First-principles data

Crystal; Space group; Case; Method; Remark; Result
the gas-phase dissociation ZrCl3(Me-amd) → ZrCl3 + Me-amd; -; Me-amd: N,N'-dimethylacetamidinato; r²SCAN-D4//ωB97X-D3(BJ); not checked against measurements; BDE at 0 K 4.54 eV
unsupported (-101) nanosheet comprising 8 cationic layers of m-Hf₀.₅Zr₀.₅O₂ (P21/c); -; Hf and Zr occupying alternate planes, -3% equibiaxial strain, adsorbate-free; one-shot HSE06 on r²SCAN+rVV10 orbitals and geometries; "not checked against measurements; the k-mesh can miss a band edge"; "energy from the valence band maximum to the vacuum level (average of both surfaces) 7.42 eV; mean electron affinity of the two faces 2.00 eV; theoretical E_gap (counting any surface states) 5.42 eV"
o-HfO₂ (Pca2₁, polar); -; (001) film, -2% biaxial strain, homogeneous switching via the tetragonal phase; DFT-PBEsol; not checked against measurements; "energy barrier to polarisation reversal, ΔE_b 83.0 meV per formula unit; P_sp (half the switching charge along c) 60.4 μC/cm²"
hydroxylated α-quartz SiO₂(0001) surface with a geminal silanol density of 9.7 OH/nm²; -; etch step (*O)2SiF(OH) + HCl(g) → (*O)SiClF(OH) + *OH (HCl breaking the Si-O back bond), surface area of 1.44 nm² per cell; r²SCAN+rVV10; the saddle covers only part of the step; "ZPE correction to E_a (from the adsorbed state) 0.07 eV; ZPE correction to the transition-state energy (vs. separated reactants) 0.13 eV"
amorphous InGaZnO4; -; "Zn atom (bonded to 4 O; 3.88 Å from the defect) at interstitial H (charge -1; as H on metal; nearest metals Zn at 1.7 Å, Ga at 1.8 Å, Zn at 2.7 Å, Ga at 2.9 Å and Zn at 3.0 Å)"; DFT-r2SCAN; "not checked against measurements; a learned potential made the glass; usually not the lowest form at this charge; without the cell's charged background, about 0.2 eV higher per unit of positive charge; with the core hole its sign may differ"; "initial-state chemical shift of the Zn 1s binding energy from its mean in the defect-free film 0.34 eV; Zn 1s BE shift (initial state only, same atom, defective minus pristine) -0.12 eV"
SrCu₂Ga; R-3m, no. 166; structure optimized with r2SCAN; DFT-r2SCAN; -; "product of bulk resistivity and electron mean free path for current along a, with constant mean free path 8.96 ×10⁻¹⁶ Ω m²; ρλ along the c axis at constant λ 48.3 ×10⁻¹⁶ Ω m²; resistivity × mean free path (constant MFP, based on direction-averaged conductivity) 12.3 ×10⁻¹⁶ Ω m²"
monoclinic ZrO₂(-111), hydroxylated (4.5 bridging OH per nm²); -; "HfCl4 adsorbed on a full inhibitor layer of butanethiol (bound by BuSH + OH* → C4H9S* + H2O; 3.0 per nm²), A = 1.33 nm² per cell"; r²SCAN+rVV10; -; "shortest Cl–Zr distance between the molecule and the surface (Cl in the molecule, Zr in the surface) 2.64 angstrom; shortest Hf–O distance between the molecule and the surface (Hf in the molecule, O in the surface) 2.14 angstrom; closest approach of the molecule's Hf to any inhibitor S atom 2.51 angstrom; Δz of the precursor's Hf from the undisturbed layer's top heavy atom, positive above it -3.4 angstrom; net Bader charge of the adsorbed molecule -0.19 e"
amorphous phase of Ni₂Si; -; melted and then quenched; LDA on PBEsol geometries; a learned potential made the glass; "DOS at the Fermi level 0.50 states/(eV atom); energy above the Pnma crystal 0.145 eV/atom"
amorphous Ta₂O₅ surface bearing 4.7 OH groups per nm²; -; "reaction [C2H3O2]H* + Ru(EtCp)2 → [C2H3O2]Ru(EtCp)* + EtCpH (Ru(EtCp)2 = bis(ethylcyclopentadienyl)ruthenium) at a full inhibitor layer of acetic acid (bound by AcOH + OH* → C2H3O2* + H2O; 3.9 per nm²), less one molecule per cell,, supercell area 1.27 nm², p_gas = 10 Pa"; transition-state theory on HSE06-D3(BJ)//r²SCAN+rVV10; "not checked against measurements; from a constrained structure, not a true saddle; one patch of a glass that a learned potential made; the slab has a lower form; with estimated vibrations"; "log₁₀ of the net reaction rate per surface site (s⁻¹) at 150 °C, side reactions ignored -19.1; log₁₀ of the net reaction rate per surface site (s⁻¹) at 250 °C, side reactions ignored -13.3; log₁₀ of the net reaction rate per surface site (s⁻¹) at 350 °C, side reactions ignored -11.1"
reactant adduct in the vapor-phase ligand-exchange step TaBr₅ + AlI₃ → TaBr₄I + AlBrI₂; -; spin multiplicity 1; ωB97X-D3(BJ); -; "Ta-Br internuclear distance for the bond broken in going from reactants to products 2.61 angstrom; Ta-Br MBO (bond broken on reaction) 0.70; Al-I internuclear distance for the bond broken in going from reactants to products 2.47 angstrom; Al-I MBO (bond broken on reaction) 1.12; tantalum–iodine distance for the bond that the reaction forms 4.41 angstrom; tantalum-iodine bond order from Mayer analysis for the bond that the reaction forms 0.05"
dissociation step *CH₃CH → *CH₃ + *CH on the (110) facet of W; -; -; harmonic transition-state theory on RPBE//rev-vdW-DF2; -; "log10(k_1/s⁻¹), forward step, T = 200 °C 4.7; log10(k_1/s⁻¹), forward step, T = 300 °C 6.3; log10(k_1/s⁻¹), forward step, T = 400 °C 7.4; log10 of the backward rate constant in site⁻¹ s⁻¹ at 300 °C and unit coverages -3.3"
wurtzite GaN; P63mc; K on Ga's site, net spin 0 μB at charge +2 and 1 μB at charge +1; DD-r²SCAN; "the spin is unsure; may be a broken-symmetry spin state; such values missed their lab check"; "vertical emission energy for recombination of a conduction band electron with the defect in charge state +2 2.41 eV; vertical absorption energy for exciting a valence band electron to the defect at charge +2 1.28 eV"
Be-substituted rocksalt MgO (2 Be_Mg per 16-f.u. cell); -; one quasi-random cell, (111) film clamped to the lattice of VN, space group P1, pseudocubic axes a ≤ b ≤ c, single domain at 0 K and fixed strain; DFT-PBEsol; "not checked against measurements; r2SCAN+rVV10 missed a lab check of how strain shifts anatase's soft mode; r2SCAN+rVV10 misses the rise in permittivity seen in real (Be,Mg)O films"; "out-of-plane induced polarization at 1 MV/cm (softer sense) 0.80 μC/cm²; stored energy density at an out-of-plane field of 1 MV/cm in the softer direction 0.40 J/cm³"
antipolar o-ZrO₂ (Pbca) with 3.12% Ba cation substitution compensated by 1.56% vacancies on the O sublattice; -; in-plane lattice fixed to the polar phase's (111) plane at +3% biaxial strain, most stable orientation of this phase, one Zr₃₁BaO₆₃ special quasirandom structure; DFT-r2SCAN; not checked against measurements; "shortest lattice parameter of the pseudocubic cell 5.139 angstrom; b_pc (a_pc ≤ b_pc ≤ c_pc) 5.187 angstrom; max(a_pc, b_pc, c_pc) 5.360 angstrom"
WSi2; I4/mmm; Co on W's site at the stacking fault on (110), with a shift of 1/4[1-11]; DFT-r2SCAN; "not checked against measurements; the guest's magnetic state differs between sites"; "ΔE_seg (site adjacent to the fault plane, nearest position, negative = segregation favored) 0.209 eV; E_seg at the most stable site near the fault, negative for binding -0.203 eV"
Ga₂O₃ in the amorphous phase; -; "H atom (of a hydroxyl; nearest O at 0.985 and 1.97 Å; its O has Ga at 1.89 Å (which has 4 O), Ga at 1.99 Å (5 O)) at interstitial H (charge +1; as a hydroxyl; nearest metals Ga at 2.4 Å, Ga at 2.5 Å, Ga at 2.8 Å, Ga at 3.3 Å and Ga at 3.3 Å)"; DFT-r2SCAN; "such values missed their lab check, which had only other elements; a learned potential made the glass; includes a lasting rearrangement of the glass"; "C_Q (e²qQ/h) of ²H 0.235 MHz; EFG asymmetry parameter η 0.09"
RuAl; Pm-3m; free-standing 0.63 nm thick (110) film, 3 atomic layers, with 7.9 H atoms/nm² adsorbed in an ordered layer on the top face; RPBE on rescaled r²SCAN geometries; this method missed its lab check on elements' work functions; work function Φ averaged over both faces 4.66 eV
gas-phase dissociative electron attachment e⁻ + Htriaz → CH3CHNNNHCH(CH3)2⁻ + CH3; -; parent molecule: 1,3-diisopropyltriazene; r²SCAN-D4//ωB97X-D3(BJ); not checked against measurements; thermodynamic energy threshold E_thr at 0 K 2.03 eV
amorphous multicomponent oxide with In, Ga and Zn cations in a mole ratio of 2:1:1; -; O atom (bonded to 2 In, 1 Ga and 1 Zn at 1.86 to 2.45 Å), non-defective cell, melt-quench realization 6; r²SCAN with semicore states; "such values missed their lab check; a learned potential made the glass; the sign means little, as η is near 1"; C_Q(¹⁷O) -3.15 MHz
gas-phase reaction Ga(CF3)Cl2 → GaCl2 + CF3; -; -; CCSD(T)//PBE0-D3(BJ); not checked against measurements; reaction enthalpy for bond cleavage at 298 K 282.8 kJ/mol
gas-phase reaction Ga(Me-amd)3 + H2O → Ga(OH)(Me-amd)2 + HMe-amd; -; Me-amd: N,N'-dimethylacetamidinato; ωB97M-V//PBE0-D3(BJ); not checked against measurements; "reaction enthalpy at 298 K 1.5 kJ/mol; ΔG (298 K, 1 bar) -8 kJ/mol; ΔG (500 K, 1 bar) -19 kJ/mol; ΔG (700 K, 1 bar) -29 kJ/mol"
gaseous PdH2; -; name: palladium dihydride; PBE0-D3(BJ)//ωB97X-D3(BJ); "not checked against measurements; a species has a lower, rearranged form"; "first vertical ionization energy 9.25 eV; adiabatic ionisation energy to the rearranged cation 6.77 eV; EA_vert 2.05 eV; electron affinity (adiabatic) 2.14 eV"
InP; -; Ga on the P site, total magnetic moment 0 μB for q = +4 and 1 μB for q = +3, metastable configuration at q = +3; HISS; "it has rearranged away from the named sites; one charge is never the lowest (negative U); such barriers missed their lab check, and real ones can be far lower"; "classical hole capture barrier at charge +3 from the configuration coordinate diagram 0.01 eV; Marcus-theory energy barrier to hole capture, initial charge +3 0.04 eV"
SiCl₂ adsorbed on the clean NiSi(010) surface, indexed in the Pnma setting with b shortest; -; coverage 0.89 per nm², reacted: split into SiCl (on Ni and Si) and Cl (on Si), 1 Si-Cl bond opened; vdW-DF2; "not checked against measurements; the thin slab distorts; the surface is metastable, as it has a lower form; other products may be lower"; reactive adsorption energy from the gas (negative if exothermic) -2.04 eV
VN; P-6m2; neutral N vacancy, removed N referred to the pure element; PBEsol on rescaled r²SCAN geometries; not checked against measurements; formation energy 3.89 eV
Mg at an Ta site in a-Ta₄N₅; -; site-averaged; RPBE on r²SCAN geometries; "not checked against measurements; a learned potential made the glass; only 2 sites gave a value; sites were chosen for an easy hop of the host's atom"; vacancy exchange barrier with a neighboring Ta vacancy 0.30 eV
transition state of the gas-phase abstraction MoH2Cp2 + OH → MoHCp2 + H2O; -; reaction path with 2S+1 = 2; ωB97X-D3(BJ); -; "Mo···H separation in the bond undergoing cleavage 1.68 angstrom; Mayer bond order for the Mo-H bond being cleaved 0.82; length of the forming O–H bond 2.20 angstrom; Mayer bond order of the forming O-H bond 0.05"
Ca-Hf co-doped wurtzite GaN with 16.7% Ca and 16.7% Hf on the cation sites; -; (0001) growth plane, +2% biaxial strain, one quasi-random Ga₃₂Ca₈Hf₈N₄₈ simulation cell, free of domain walls; DFT-PBEsol; not checked against measurements; "piezoelectric modulus e33 1.92 C m⁻²; piezoelectric modulus e31 -0.37 C m⁻²; piezoelectric modulus e15 -0.17 C m⁻²; piezoelectric stress constant e31,f of a clamped thin film -1.44 C m⁻²"
CH₂OH adsorbate on the Co/Si-terminated CoSi(100) facet; -; -; rev-vdW-DF2; -; "q_ads (Bader) -0.57 e; ΔΦ (after minus before adsorption) at one adsorbate per 1.17 nm² -0.38 eV; wavenumber of the stiffest harmonic adsorbate mode 3583 cm-1"
MoSi2-type Ti2Zn; I4/mmm; r2SCAN structure; LAK + Boltzmann transport with a constant relaxation time; the same calculation in r2SCAN missed its lab check on Hall coefficients for a constant mean free path; "weak-field ordinary Hall coefficient at 295 K with the magnetic field along the a axis -1.03 ×10⁻¹⁰ m³/C; ordinary weak-field Hall coefficient at 295 K with the field along the c axis (negative for electron-like carriers) -0.560 ×10⁻¹⁰ m³/C; orientation-averaged normal Hall coefficient at 295 K (low field, negative for n-type conduction) -0.873 ×10⁻¹⁰ m³/C"
polar orthorhombic (Pca21) ZrO2 with Al on 3.12% of the cation sites, Y on 3.12% of the cation sites and compensating vacancies on 1.56% of the O sites; -; stress-free, one quasi-random Zr30AlYO63 cell, uniform polarization reversal with oxygen crossing the cation planes, through Pbcm; DFT-PBEsol; not checked against measurements; "energy barrier to polarisation reversal, ΔE_b 120.4 meV per formula unit; energy of the switched state relative to the initial state, with the dopant sites unchanged -0.2 meV per formula unit; P_sp (half the switching charge along c) 69.6 μC/cm²"
gaseous TiHCl2⁺; -; cation of: dichlorohydridotitanium; ωB97M-V//ωB97X-D3(BJ); a ground state's spin is unsure; spin degeneracy of the electronic ground state 1